First-principles data

formula; symmetry; system; method; remark; result
Li2EuGeS4; I-42m; (110) surface, ending in half a plane of Li over S, from the bulk band edges; r2SCAN; -; electron affinity 2.96 eV
K-phase YSiO₂N; C2/c, no. 15; substitutional C on the N site, site 8f at 0.04 0.05 0.87; r2SCAN with HSE06 band edges; By its imaginary polar vibration the perfect crystal would distort at 0 K, and these numbers are for the undistorted form; emission width at 300 K (electron capture at charge 0) 0.74 eV
CsSiP₂O₇F(001) surface; P2₁, no. 4; outermost layer O, subsurface Cs, from the bulk band edges; r2SCAN; -; ionization potential 6.67 eV
CaF2; Fm-3m; vacancy of Ca next to interstitial H; HSE06; v_Ca–H_i(-3) may not be converged; binding energy (positive if they attract) (Fermi level at the conduction band's bottom) -0.77 eV